First-principles data

LAK on r2SCAN geometries gives an O atom (bonded to 2 In and 2 Ga; 3.51 Å from the defect) at an O vacancy (charge +2; the missing O was bonded to 4 In; nearest metals In at 2.2 Å, In at 2.4 Å, In at 2.6 Å, In at 2.7 Å and In at 3.5 Å) in indium gallium oxide (amorphous, 2 In per 1 Ga) (remark: such values missed their lab check; a learned potential made the glass) a C_Q(¹⁷O) of 3.17 MHz. HSE06 on r2SCAN geometries predicts that an O atom (bonded to 3 Ga; 2.83 Å from the defect) at an O vacancy holding one H (charge -1; as H on metal; the missing O was bonded to 1 In and 2 Ga; nearest metals Ga at 1.7 Å, Ga at 2.1 Å, Ga at 2.5 Å, In at 3.2 Å and In at 3.4 Å) in amorphous InGaZnO_x (In/Ga/Zn molar ratio 1/2/1) (remark: such values missed their lab check; a learned potential made the glass; metals trap two of the electrons, and in HSE06 such forms are almost never as stable as charge +1; includes a lasting rearrangement of the glass; the sign means little, as η is near 1) has a C_Q(¹⁷O) of 3.19 MHz. r²SCAN gives an O atom (bonded to 1 Ga and 3 Zn; 3.17 Å from the defect) at interstitial H (charge -1; as a hydroxyl; nearest metals Zn at 2.2 Å, Zn at 2.3 Å, Zn at 2.4 Å, Zn at 2.5 Å and Zn at 2.8 Å) in gallium zinc oxide (amorphous, 1 Ga per 1 Zn) (remark: such values missed their lab check; a learned potential made the glass; metals trap two of the electrons; includes a lasting rearrangement of the glass) a C_Q(¹⁷O) of -4.56 MHz and an EFG tensor asymmetry of 0.63. LAK on r2SCAN geometries predicts that an O atom (bonded to 1 In, 1 Ga and 1 Zn; 3.24 Å from the defect) at interstitial H (charge -1; as a hydroxyl; nearest metals Zn at 2.2 Å, In at 2.4 Å, Zn at 2.4 Å, Zn at 2.7 Å and Zn at 3.0 Å) in amorphous InGaZnO_x (In/Ga/Zn molar ratio 1/1/2) (remark: such values missed their lab check; a learned potential made the glass; it may ionize in a larger cell; metals trap two of the electrons, and in HSE06 such forms are almost never as stable as charge +1; the sign means little, as η is near 1) has a C_Q(¹⁷O) of -4.20 MHz. HSE06 on r2SCAN geometries predicts that an O atom (neighbours Zn at 1.96 Å (which has 4 O), Zn at 1.98 Å (4 O), In at 2.14 Å (5 O), In at 2.46 Å (5 O); 3.73 Å from the defect) at an O vacancy (charge +2; the missing O was bonded to 5 Zn; nearest metals Zn at 2.0 Å, Zn at 2.1 Å, Zn at 2.1 Å, Zn at 2.5 Å and Zn at 2.5 Å) in amorphous In-Zn oxide (In:Zn = 1:2) (remark: such values missed their lab check; a learned potential made the glass; includes a lasting rearrangement of the glass) has a C_Q(¹⁷O) of -1.35 MHz and an EFG tensor asymmetry of 0.67. r2SCAN with semicore states gives an O atom (bonded to 1 In, 1 Ga and 1 Zn at 1.80 to 2.15 Å) in amorphous InGaZnO_x (In/Ga/Zn molar ratio 4/1/1) (sample 6, generated by quenching, no defect introduced) (remark: such values missed their lab check; a learned potential made the glass) a C_Q(¹⁷O) of 5.77 MHz. r2SCAN with semicore states predicts that an O atom (bonded to 1 In and 2 Ga at 1.84 to 2.15 Å) in amorphous InGaZnO_x (In/Ga/Zn molar ratio 1/4/1) (sample 8, generated by quenching, no defect introduced) (remark: such values missed their lab check; a learned potential made the glass) has a C_Q(¹⁷O) of 6.37 MHz. HSE06 on r2SCAN geometries predicts that an O atom (neighbours Zn at 1.94 Å (which has 4 O), In at 2.04 Å (4 O), In at 2.10 Å (5 O); 3.88 Å from the defect) at interstitial H (charge -1; as H on metal; nearest metals Zn at 1.7 Å, In at 1.8 Å, Zn at 2.7 Å, Zn at 2.8 Å and Zn at 3.0 Å) in amorphous InGaZnO_x (In/Ga/Zn molar ratio 2/1/3) (remark: such values missed their lab check; a learned potential made the glass; usually not the lowest form at this charge; includes a lasting rearrangement of the glass; the sign means little, as η is near 1) has a C_Q(¹⁷O) of -4.33 MHz and an EFG tensor asymmetry of 0.94. r²SCAN gives an O atom (bonded to 3 In; 3.42 Å from the defect) at an O vacancy (charge +2; the missing O was bonded to 4 In; nearest metals In at 2.3 Å, In at 2.7 Å, In at 2.7 Å, In at 2.9 Å and In at 3.5 Å) in indium zinc oxide (amorphous, 5 In per 1 Zn) (remark: such values missed their lab check; a learned potential made the glass; includes a lasting rearrangement of the glass) a C_Q(¹⁷O) of 5.05 MHz and an EFG tensor asymmetry of 0.42. LAK on r2SCAN geometries predicts that an O atom (bonded to 2 In and 2 Zn at 1.96 to 2.20 Å) in amorphous InGaZnO4 generated with a cooling rate of 3 K/ps (sample 6, generated by quenching, no defect introduced) (remark: such values missed their lab check; a learned potential made the glass) has a C_Q(¹⁷O) of 3.31 MHz. HSE06 on r2SCAN geometries gives an O atom (bonded to 1 In and 2 Ga; 3.94 Å from the defect) at an O vacancy with two H 2.1 and 4.1 Å away (charge +2; as one H on metal and a hydroxyl; the missing O was bonded to 1 In and 2 Ga; the metals nearest to the vacant site are Ga at 2.4 Å, In at 2.5 Å, Ga at 2.6 Å, In at 3.2 Å and In at 3.3 Å) in amorphous InGaZnO_x (In/Ga/Zn molar ratio 3/2/1) (remark: such values missed their lab check; a learned potential made the glass) a C_Q(¹⁷O) of 6.32 MHz. LAK on r2SCAN geometries predicts that an O atom (bonded to 1 In and 2 Ga; 2.96 Å from the defect) at interstitial H (charge -1; as a hydroxyl; nearest metals Ga at 2.2 Å, Ga at 2.3 Å, In at 2.7 Å, Ga at 3.3 Å and Ga at 3.6 Å) in indium gallium oxide (amorphous, 1 In per 5 Ga) (remark: such values missed their lab check; a learned potential made the glass; the structure isn't a minimum in HSE06; it may ionize in a larger cell; metals trap two of the electrons, and in HSE06 such forms are almost never as stable as charge +1) has a C_Q(¹⁷O) of 5.17 MHz. r2SCAN with semicore states gives an O atom (bonded to 2 In and 2 Zn at 1.97 to 2.12 Å) in amorphous InGaZnO_x (In/Ga/Zn molar ratio 1/3/6) (sample 6, generated by quenching, no defect introduced) (remark: such values missed their lab check; a learned potential made the glass) a C_Q(¹⁷O) of -2.76 MHz. r²SCAN gives an O atom (bonded to 3 In and 1 Zn; to 2 In and 1 Zn without the defect; 3.62 Å from the defect) at interstitial H (charge -1; as a hydroxyl; nearest metals In at 2.6 Å, In at 2.7 Å, Ga at 2.7 Å, In at 2.8 Å and In at 3.0 Å) in amorphous InGaZnO_x (In/Ga/Zn molar ratio 2/1/2) (remark: such values missed their lab check; a learned potential made the glass; it may ionize in a larger cell; metals trap two of the electrons, and in HSE06 such forms are almost never as stable as charge +1; includes a lasting rearrangement of the glass) a C_Q(¹⁷O) of -2.60 MHz and an EFG tensor asymmetry of 0.43. LAK on r2SCAN geometries gives an O atom (bonded to 3 Ga; 2.68 Å from the defect) at an O vacancy (charge 0; the missing O was bonded to 3 Ga; nearest metals Ga at 1.3 Å, Ga at 1.4 Å, Ga at 3.0 Å, Ga at 3.2 Å and Ga at 3.5 Å) in gallium zinc oxide (amorphous, 5 Ga per 1 Zn) (remark: such values missed their lab check; a learned potential made the glass; includes a lasting rearrangement of the glass) a C_Q(¹⁷O) of 5.74 MHz. LAK on r2SCAN geometries predicts that an O atom (bonded to 2 In and 1 Zn; 2.90 Å from the defect) at interstitial H (charge -1; as a hydroxyl; nearest metals In at 2.4 Å, In at 2.5 Å, Zn at 2.6 Å, In at 2.7 Å and In at 2.8 Å) in indium zinc oxide (amorphous, 2 In per 1 Zn) (remark: such values missed their lab check; a learned potential made the glass; it may ionize in a larger cell; metals trap two of the electrons, and in HSE06 such forms are almost never as stable as charge +1; includes a lasting rearrangement of the glass) has a C_Q(¹⁷O) of 4.19 MHz.